Computed values

When HfTiSi2 (Cmmm) is calculated with RPBE, the near-Fermi-level density of states (DOS, window half-width ≈ 0.2 eV) is 0.475 states/eV per atom.
We ran PBE+D3(BJ) on hexagonal TaMoS₂Se₂ (No. 187) (uniaxial strain ε = +3% along [11̄00]) and found that its near-Fermi-level density of states (DOS, window half-width ≈ 0.2 eV) is 0.450 states/eV per atom, its E_strained − E_unstrained is 9.085 meV/atom and its longitudinal stress in uniaxial tension (+) or compression (−) is 5.011 GPa.
When tetragonal indium lithium oxide InLiO (No. 123) (at 2.5 GPa) is calculated with PW91, the near-Fermi-level density of states (DOS, window half-width ≈ 0.2 eV) is 0.155 states/eV per atom and the mean magnitude of the group velocity on the Fermi surface is 7.695 10⁵ m/s.
We ran GGA-PBEsol on Ba2NbSnO6 (P4/mmm) (+1.6% biaxial strain in the (110) plane) (remark: doubtful) and found that its near-Fermi-level density of states (DOS, window half-width ≈ 0.2 eV) is 0.112 states/eV per atom.
When tetragonal Fe₂Pt₃Ni₃ intermetallic (No. 115) (-3% biaxial (001) strain at constant perpendicular cell length) is calculated with GGA-PBE, the near-Fermi-level density of states (DOS, window half-width ≈ 0.2 eV) is 0.796 states/eV per atom, the spin polarization near the Fermi level is -55.16 % and the highest spin moment of any atom is 3.046 Bohr magnetons.
When cubic TaAl₂ intermetallic (No. 225) is calculated with GGA-PBEsol, the near-Fermi-level density of states (DOS, window half-width ≈ 0.2 eV) is 1.060 states/eV per atom and the mean magnitude of the group velocity on the Fermi surface is 3.674 10⁵ m/s.
We ran GGA-PBE on orthorhombic Al₂Ti intermetallic (No. 71) (same cell size and shape as Al₂Cu) and found that its near-Fermi-level density of states (DOS, window half-width ≈ 0.2 eV) is 1.224 states/eV per atom, its mean magnitude of the group velocity on the Fermi surface is 2.678 10⁵ m/s, its direction-averaged ωp is 4.877 eV and its product of resistivity and electron mean free path, averaged over directions is 7.720 10⁻¹⁶ Ω m².
We ran GGA-PBE on NiAs-type MoN ([11̄00]–[112̄0] shear strain: +6.75%) and found that its near-Fermi-level density of states (DOS, window half-width ≈ 0.2 eV) is 0.488 states/eV per atom and its mean magnitude of the group velocity on the Fermi surface is 6.773 10⁵ m/s.
We ran GGA-PBEsol on tetragonal molybdenum titanium nitride MoTiN₂ (No. 123) (same cell size and shape as ZrTiN₂) and found that its near-Fermi-level density of states (DOS, window half-width ≈ 0.2 eV) is 0.703 states/eV per atom and its mean magnitude of the group velocity on the Fermi surface is 4.778 10⁵ m/s.
When orthorhombic FePtNi₂ intermetallic (No. 51) ([100] axis strained by +2.4%, remaining dimensions unchanged) is calculated with RPBE, the near-Fermi-level density of states (DOS, window half-width ≈ 0.2 eV) is 0.723 states/eV per atom, the spin polarization near the Fermi level is -56.05 % and the highest spin moment of any atom is 3.023 Bohr magnetons.
When orthorhombic Ti₂CuAl intermetallic (No. 47) ([001]–[100] shear strain: +4.5%) is calculated with GGA-PBEsol, the near-Fermi-level density of states (DOS, window half-width ≈ 0.2 eV) is 0.968 states/eV per atom, the E_strained − E_unstrained is 4.114 meV/atom and the stress in shear is 1.948 GPa.
We ran GGA-PBE on orthorhombic InSbPAs (No. 25) (same cell size and shape as InGaPAs) and found that its near-Fermi-level density of states (DOS, window half-width ≈ 0.2 eV) is 0.474 states/eV per atom and its mean magnitude of the group velocity on the Fermi surface is 5.355 10⁵ m/s.
When monoclinic ordered PdGe₀.₅Si₀.₅ (No. 4) ((001) biaxial strain, ε = -1.6%) is calculated with GGA-PBEsol, the near-Fermi-level density of states (DOS, window half-width ≈ 0.2 eV) is 0.294 states/eV per atom, the E_strained − E_unstrained is 2.831 meV/atom and the avg. in-plane stress (+ = tension) is -1.930 GPa.
Measurements on unstrained TiN (Fm-3m) find a shear modulus of 173 GPa (Brillouin scattering) and a Young's modulus of 450 GPa (298 K). Measurements on unstrained TiN (cubic, Fm-3m) find a C11 of 625 GPa and a C12 of 171 GPa. We ran LDA on cubic titanium nitride TiN (No. 225) (same cell size and shape as HfN) and found that its near-Fermi-level density of states (DOS, window half-width ≈ 0.2 eV) is 0.522 states/eV per atom, its mean magnitude of the group velocity on the Fermi surface is 5.983 10⁵ m/s, its G_Hill is 111.8 GPa, its Hill Young's modulus EH is 255.4 GPa, its stiffness matrix element C11 is 224.9 GPa and its stiffness matrix element C12 is 65.97 GPa.
We ran GGA-PBEsol on rhombohedral tin niobium hydride SnNbH₄ (No. 166) and found that its near-Fermi-level density of states (DOS, window half-width ≈ 0.2 eV) is 0.405 states/eV per atom.
When monoclinic cobalt platinum germanide CoPt₃Ge₄ (No. 6) is calculated with r²SCAN, the near-Fermi-level density of states (DOS, window half-width ≈ 0.2 eV) is 0.324 states/eV per atom.